r²SCAN+rVV10 on r²SCAN geometries gives cleavage through a sheet of Li on Cu sites in the (100) plane of Cu (copper) [Fm-3m, no. 225] (Li areal density 3.92 nm⁻², i.e. 1 per 4 in-plane primitive cells, uncharged cell, interlayer spacing 1.79 Å at the cut) (remark: not checked against measurements) a change in work of separation per Li solute atom vs. the undoped crystal, without surface relaxation of -0.55 eV, an ideal cleavage strength (rigid separation, estimated at the opening where the r2SCAN stress peaks) of 22.3 GPa and a relative change in peak traction compared with the pure crystal, estimated at the r2SCAN peak opening of -11.8 %.
r2SCAN gives an O–H defect pair (O_As–H_i) in GaAs (gallium monoarsenide) (charge +2, Cs symmetry, local vibrational mode: the highest of 5, mainly a stretch of O-H) a H→D isotope shift of the defect's harmonic vibrational frequency of -980.4 cm⁻¹, a harmonic H/D frequency ratio with the defect's H replaced by D of 1.374 and a harmonic ¹⁶O → ¹⁸O isotope shift for the defect O atom of -11.7 cm⁻¹.
HSE06 on r²SCAN geometries gives Au on B's site at the As core of the 30° Shockley partial in BAs [F-43m] (Burgers vector 1/6⟨112⟩, line along ⟨110⟩, glide plane (111), core structure: glide set, with its core atoms paired along the line, one defect per 13.5 Å of line) (remark: not checked against measurements) an equilibrium charge state q at the dislocation core for E_F = E_VBM + E_g/2 of 0.00 e, a thermodynamically stable defect charge state in bulk, midgap Fermi level of -1 e, a charge transition level ε(0/-2) at the dislocation core, relative to the bulk VBM of 0.95 eV, a bulk defect level (+1/0) above E_v of 0.21 eV, a bulk defect level (0/-1) above E_v of 0.70 eV and a bulk defect level (-1/-2) above E_v of 1.36 eV.
transition-state theory on r²SCAN+rVV10 gives a single In adatom on Au(111) (remark: this method missed its lab check on barriers; the prefactor is assumed, and may be tenfold off) a rate constant k_ex(25 °C) per path for exchange with a surface atom of 3.1 s⁻¹, a rate constant k_ex(100 °C) per path for exchange with a surface atom of 650 s⁻¹, a rate constant k_ex(250 °C) per path for exchange with a surface atom of 280000 s⁻¹ and a rate constant k_ex(400 °C) per path for exchange with a surface atom of 8.2e+06 s⁻¹.
DD-r²SCAN gives an Y vacancy in bixbyite yttrium sesquioxide (6-fold O-coordinated Y site, mean distance 2.28 Å, total magnetic moment 0 μB for q = -1 and 1 μB for q = -2, metastable configuration for q = -1) (remark: one charge is never the lowest (negative U); a lower electronic state was found; one charge would lose its carrier to a band; such values missed their lab check) a relaxation energy in charge state -1, from the equilibrium geometry of charge state -2 of 0.63 eV, a Huang–Rhys factor for lattice relaxation after the charge-state change -2 → -1, evaluated in charge state -1 of 19, an accepting-mode phonon energy ħΩ for charge state -1, along the -1/-2 configuration coordinate of 22 meV, a relaxation energy in charge state -2, from the equilibrium geometry of charge state -1 of 1.21 eV, a Huang–Rhys factor for lattice relaxation after the charge-state change -1 → -2, evaluated in charge state -2 of 31 and an accepting-mode phonon energy ħΩ for charge state -2, along the -1/-2 configuration coordinate of 34 meV.
r²SCAN+rVV10 predicts that a shorted capacitor of polar (Pca21) Hf0.5Zr0.5O2 (001) between N-ended TiN(111) electrodes (4 cation planes thick, ordered alloy, rock-salt TiN strained to fit the film, abrupt single-domain model, polarization counted from cubic fluorite, polarity named as it started, planes counted from the interface that the polarization points away from) (remark: not checked against measurements; the film didn't stay uniform, so its phase and any polarization are only the starting ones; an electrode reconstructed) has a polar cation–anion off-centring along the film normal in cation layer 2 of 0.42 Å and a polar cation–anion off-centring along the film normal in cation layer 3 of 0.43 Å.
RPBE on r²SCAN geometries predicts that dissolved La in OsAl [Pm-3m, no. 221] (chemical potentials bounded by the elemental phases or spontaneous vacancy formation, competing compounds not considered) (remark: the same calculation in r2SCAN missed its lab check; this route is in doubt) has an equilibrium activation energy for diffusion by the Os vacancy mechanism, relative to its most stable site (Os-rich limit) of 3.64 eV, an equilibrium E_a for Al-vacancy-assisted diffusion from the ground-state site, Os-rich of 5.49 eV, an equilibrium E_a for Os-vacancy-assisted diffusion from the ground-state site, Al-rich of 2.91 eV and an equilibrium activation energy for diffusion by the Al vacancy mechanism, relative to its most stable site (Al-rich limit) of 7.67 eV.
r2SCAN gives a Ga atom (neighbours O at 1.84, 1.85 and 1.89 Å; H at 1.53 Å; nearest metal In at 3.00 Å; 1.53 Å from the defect) at interstitial H (charge -1; as H on metal; nearest metals Ga at 1.5 Å, In at 2.3 Å, Ga at 3.4 Å, Ga at 3.7 Å and Zn at 3.8 Å) in In-Ga-Zn oxide (amorphous, 3:2:1 metal atomic ratio) (remark: not checked against measurements; a learned potential made the glass; usually not the lowest form at this charge; includes a lasting rearrangement of the glass; without the cell's charged background, about 0.2 eV higher per unit of positive charge; with the core hole its sign may differ) a ΔE_B(Ga 1s, initial state) with respect to the pristine-film Ga average of 0.20 eV and a ΔE_B(Ga 1s, initial state) with respect to the same site in the defect-free cell of -0.05 eV.
RPBE//rev-vdW-DF2 gives the reaction Ir(MeCp)(cod)* → Ir(cyclo[C(CH2)CHCHCHCH])(cod)* + H* on Ir(211) precovered with 7.7 CO per nm² (1.82 nm² cell, cod: 1,5-cyclooctadiene) (remark: it binds differently on the clean surface) a change in transition-state energy from the clean surface, with both energies relative to the gas of 2.63 eV.
r²SCAN+rVV10 predicts that a neutral S atom on Si's site in Si(001)-(2×1)-H surface with the in-plane lattice strained +3.0% from its unstrained value (A = 2.51 nm² per surface cell) (remark: this method missed its lab check; includes a rearrangement of the surface; may include the trapping of the dopant's carrier) has an E_seg(9→2), negative = favourable of -0.43 eV, a layer-9-to-layer-3 segregation energy, inter-row position, negative values favour segregation of 0.16 eV and an E_seg, 9th → 4th layer, between dimer rows (negative if favorable) of 0.14 eV.
r²SCAN+rVV10 predicts that germanium- and cerium-codoped Hf0.5Zr0.5O2, space group Pbcn (No. 60), cation-site fractions 3.12% Ge and 3.12% Ce (unstressed, disorder represented by a single Hf15Zr15GeCeO64 quasirandom cell) (remark: not checked against measurements) has an energy relative to the polar orthorhombic Pca2_1 phase of 73.0 meV per formula unit.
TASK on r²SCAN geometries gives Te-doped AlAs (F-43m, 6.25% of As sites substituted, 1.4×10²¹ cm⁻³) (periodically repeated neutral dopants, lattice constants fixed at the undoped r2SCAN values, no SOC) (remark: the same calculation in HSE06 missed its lab check) a calculated doped-minus-undoped band gap difference using the host-like band edges of -0.063 eV.
HSE06 ΔSCF on r²SCAN+rVV10 geometries gives an O atom (in HO2; bonded to H and O, and to In of the surface) of the adsorbed product of the step OH* + H2O2 → OOH* + H2O on hydroxylated bixbyite In2O3(111), with 3.4 bridging OH per nm² (coverage 0.56 per nm²) (remark: the product may have lower forms; less sure, as electrons probably drifted into a level that the hole pulls down) a binding energy E_b of the oxygen 1s level with respect to the vacuum level of the surface without adsorbates (calibrated to one measured line) of 538.32 eV and an O 1s BE shift from the substrate signal of 4.49 eV.
r²SCAN+rVV10 with HSE06 band edges gives Bi on Al's site in Al2SbAs [P-4m2] (an ordered alloy) (remark: a further charge may be stable) a lower limit of the stable charge states of 0.00 e.
ωB97M-V/SMD//B3LYP-D4 with no outer waters and a literature proton hydration energy predicts that [Ce(C2H5O7P2)(H2O)6](aq) ⇌ [Ce(C2H4O7P2)(H2O)4]⁻(aq) + 2 H2O + H⁺(aq) (ligand, in any protonation state: 1-hydroxyethane-1,1-diphosphonate) (remark: this method missed its lab check; the method's mean absolute error on like measurements is 4.1 log units) has an ionisation constant pKa at 25 °C of 8.8 and a ΔG°_rxn(25 °C) of 50.5 kJ/mol.
r²SCAN molecular dynamics gives one impact of a neutral 50 eV Ar atom on clean amorphous Al2O3 surface (normal incidence, impact parameters 0.79 Å to O (0.6 Å deep) and 0.88 Å to Al (1.2 Å deep), slab at 0 K, depth measured from the topmost host atom, positive inward) (remark: one trajectory, not a mean; a learned potential made the glass) a potential energy gain after 0.8 fs of -0.02 eV, a potential energy gain after 5 fs of 0.14 eV, a potential energy gain after 9.2 fs of 1.61 eV, a potential energy gain after 13.4 fs of 8.21 eV, a potential energy gain after 19 fs of 19.58 eV and a potential energy gain after 20 fs of 21.41 eV.
r²SCAN+rVV10 predicts that one B atom on free-standing monolayer h-BN with a 21.8° tilt boundary of pentagons and heptagons, with B-B bonds (the relaxed defect's two sides differ, and one is called the upper, at the transition state for passing through) (remark: bonds of the sheet break open; the top is no saddle, but the path's highest minimum; changing places with one of the sheet's atoms may be far easier) has a host-sheet strain energy E_strain of 4.29 eV and a net spin moment of 1 μ_B.
r²SCAN+rVV10 on rescaled rev-vdW-DF2 geometries predicts that inward transport of atomic fluorine at the Al3Ti (110) facet terminated by aluminum (5.7 F/nm² (4/cell), weakest-bound adatom, surface → subsurface (≤ 2.15 Å deep), most stable site of each, rest on the surface) (remark: not checked against measurements; a lower route may have been missed) has an energy barrier for the entire pathway, neglecting zero-point vibrational energy of 3.04 eV.
HSE06-D3(BJ)//r²SCAN+rVV10 with a ωB97M-V cluster correction predicts that the reaction N-H* + SiHMe3 → N-SiMe3* + H2 (first ligand exchange) on β-Si3N4(0001) with 6.0 NH2 and 6.0 NH per nm² (1.50 nm² cell) (remark: not checked against measurements) has an E(pre-reaction complex) − E(surface) − E(gas-phase reactant) of -0.40 eV, a final-state energy with the by-product desorbed, referenced to the isolated reactants of -0.84 eV, a relative energy of the adsorbed product state before desorption (separated reactants = 0) of -0.88 eV and an energy required to desorb the gaseous product of 0.04 eV.
r2SCAN gives an added W atom in a-Si3N4 (charge state 0, averaged over cells) (remark: a learned potential made the glass; the guest binds to a flaw of the glass in some cells) a Bader charge on the tungsten (W) atom before migration of 1.09 e, a net spin moment at the initial site of the migration path of 1 μ_B, a W nearest-neighbor distance before migration of 2.00 Å and a host strain energy at the start of the migration path of 6.59 eV.
r²SCAN+rVV10 gives the reaction Si3H8(g) → Si3H7* + H* (dissociative adsorption) at the two atoms of one dimer (bare Si and bare Si) on otherwise Cl-passivated Si(001)-(2 × 1) surface (in-plane supercell area of 2.36 nm²) (remark: not checked against measurements) an E(pre-reaction complex) − E(surface) − E(gas-phase reactant) of -0.73 eV and a product energy relative to the isolated reactants of -2.54 eV.
DD-PBE0 on HSE06 geometries gives a Zr–vacancy defect pair (Zr_Hf–V_O) in ferroelectric orthorhombic hafnium(IV) oxide (charge +1, spin 1/2, on the O site with 3 Hf at a mean 2.10 Å, about C1 symmetry, nucleus: Zr with 6 O at 2.11 to 2.21 Å, part of the defect and with the most spin) (remark: the electron may be partly the host's own; the isotropic part lacks core polarization) an axial hyperfine parameter b of ⁹¹Zr (defined by A∥ = a + 2b) of -15.4 MHz.
rev-vdW-DF2 on r²SCAN+rVV10 geometries gives the reaction Si-N + HBr → Si-Br + H-N of one molecule with one Si-N bond in a-SiOCN containing 11 at.% H (Si40O40N18C10H14 cell) (one 1.75 Å bond taken as a low-TS, low-product site, its attacked Si bound to 2 O and 2 N and its leaving N bound to 3 Si at 125° and 126° to the bond) (remark: barely checked against measurements; the glass is a bond-switching model; probably about 0.2 eV too low, to judge by coupled cluster on molecules; the highest of 2 saddles) a transition-state energy relative to the gas-phase molecule and pristine glass of 0.38 eV and a barrier to reaction from the molecule's energetically most favourable state beside the bond of 0.97 eV.
r2SCAN gives a Ga atom (bonded to 4 O; to 5 O without the defect; 2.30 Å from the defect) at an O vacancy with one H 4.3 Å away (charge +1; as H on metal; the missing O was bonded to 1 In and 2 Ga; the metals nearest to the vacant site are Ga at 1.9 Å, In at 2.0 Å, Ga at 2.3 Å, In at 2.9 Å and Ga at 3.5 Å) in a-In-Ga-O (cation ratio In:Ga = 1:2) (remark: not checked against measurements; a learned potential made the glass; without the cell's charged background, about 0.2 eV higher per unit of positive charge; with the core hole its sign may differ) a ΔE_B(Ga 1s, initial state) with respect to the pristine-film Ga average of 0.51 eV and a ΔE_B(Ga 1s, initial state) with respect to the same site in the defect-free cell of 0.84 eV.
r2SCAN gives a free-standing 2.95 nm thick (110) film of WSi2 (tungsten silicide) [I4/mmm, no. 139] (13-layer slab at 300 K, current in the [1-1-1] direction, from site projections within atomic spheres) a fraction of the ballistic conductance carried by layer 1 from the top (W/Si) of 24.9 %, a fraction of the ballistic conductance carried by layer 2 from the top (W/Si) of 6.8 %, a fraction of the ballistic conductance carried by layer 3 from the top (W/Si) of 5.5 %, a fraction of the ballistic conductance carried by layer 4 from the top (W/Si) of 4.6 %, a fraction of the ballistic conductance carried by layer 5 from the top (W/Si) of 3.6 % and a fraction of the ballistic conductance carried by layer 6 from the top (W/Si) of 3.2 %.
r²SCAN+rVV10 gives single Cs adatom on a free-standing pristine InSe monolayer (remark: not checked against measurements) a through-sheet diffusion barrier from where the atom lands of 3.16 eV.
r2SCAN gives an O atom (bonded to 1 In and 2 Ga; 3.55 Å from the defect) at interstitial H (charge -1; as a hydroxyl; nearest metals Ga at 2.4 Å, In at 2.5 Å, In at 2.6 Å, In at 2.6 Å and In at 2.9 Å) in a-In-Ga-O (cation ratio In:Ga = 2:1) (remark: such values missed their lab check; a learned potential made the glass; it may ionize in a larger cell; metals trap two of the electrons, and in HSE06 such forms are almost never as stable as charge +1) a ¹⁷O QCC (C_Q) of 4.62 MHz and an EFG tensor asymmetry of 0.62.
RPBE ΔSCF on r²SCAN+rVV10 geometries predicts that a surface Mo atom (bonded to 10 Mo, and to O of the adsorbate; level with the adsorbate-free surface's top heavy atom) beside intact adsorbed 2,2,6,6-tetramethyl-3,5-heptanedione (enol) on clean (110) surface of molybdenum (adsorption density 0.65 nm⁻²) (remark: its lab check passed, but had no case like this) has a Mo 3d5/2 core-level binding energy relative to E_F (calibrated against one experimental peak) of 227.77 eV and a Mo 3d5/2 BE shift from the substrate signal of -0.13 eV.
BEEF-vdW on rescaled rev-vdW-DF2 geometries gives F absorbed interstitially just under the Si-terminated PtSi(011) surface (lattice axes b < a < c, F coverage 5.1 nm⁻² (4 atoms per cell), most weakly bound adatom in its most stable site up to 2.37 Å deep, other adatoms remaining on the surface) (remark: the same calculation in rev-vdW-DF2 missed its lab check on pure metals) a ΔE relative to on-surface F of 3.26 eV.
HISS predicts that N on O's site in MgO [Fm-3m] (net spin 1 μB at charge +4 and 0 μB at charge +3) (remark: it has rearranged away from the named sites; an unsure charge correction; this method missed its lab check) has a (4+/3+) level relative to the valence band maximum of 0.76 eV and a (4+/3+) level's depth below the conduction band minimum of 7.05 eV.
TASK on r²SCAN geometries predicts that In2O3 (Ia-3) doped with arsenic to 9.5×10²⁰ cm⁻³ (3.12% of the indium sites) (periodic neutral impurity centers of point group 1, first coordination shell of 6 O, pristine r2SCAN lattice vectors, non-SOC calculation) (remark: not checked against measurements; another form is close in energy, and other methods may prefer it) has a ΔE on doping of the lowest split VBM level of -0.287 eV, a spectral weight of the lowest VBM-derived level of 11 %, a doping-induced shift of the second-lowest sublevel of the split valence band edge of -0.107 eV, a share of the valence-band-edge spectral weight in the second-lowest split level of 26 %, a doping-induced shift of the third-lowest level into which the valence band edge splits of -0.023 eV and a SW of the third-lowest valence-band-edge sublevel of 8 %.
ωB97X-D3(BJ) gives the gas-phase addition of SiH2Cl2 to MoOCl3 to form Mo(SiH2ClO)Cl4 a Hirshfeld partial charge on the Mo atom of the first reactant of 0.76 e, an internuclear distance of the reacting Si–Cl bond in the second reactant of 2.04 Å, a Mayer's bond order for the reacting silicon-chlorine bond in the second-listed reactant of 1.18 and a Hirshfeld partial charge on the Si atom of the second reactant of 0.35 e.